{"formula": "(111) face of germanium capped with fluorine atoms", "case": "reaction H(g) + F* → HF(g) (abstraction by a radical) at a surface Ge atom, 1.25 nm² cell", "xc": "HSE06-D3(BJ)//r²SCAN+rVV10 with a CCSD(T) cluster correction", "remark": "r2SCAN+rVV10 missed its lab check on barriers", "activation energy with respect to the adsorbed reactant [eV]": 0.59, "saddle-point energy relative to the separated reactants [eV]": 0.58, "reverse barrier from the adsorbed products [eV]": 2.36, "overall reaction barrier, maximum energy rise from any state to a subsequent state, including product desorption [eV]": 0.59}
{"formula": "SiO₂(101) (α-cristobalite, 4.9 single silanols/nm²)", "case": "reaction O-H* + BCl3 + NMe3 → O-BCl2* + NMe3·HCl (first ligand exchange), 1.63 nm² cell", "xc": "HSE06-D3(BJ)//r²SCAN+rVV10 with a CCSD(T) cluster correction", "remark": "r2SCAN+rVV10 missed its lab check on barriers; a higher saddle may lie on the way; other bonds change too", "ΔE‡ relative to the adsorbed reactants [eV]": 1.00, "relative energy of the TS (separated reactants = 0) [eV]": -1.29, "barrier for the reverse step from an intermediate [eV]": 1.63, "effective barrier with desorption included (largest climb from any state to a later one along the reaction path) [eV]": 1.59}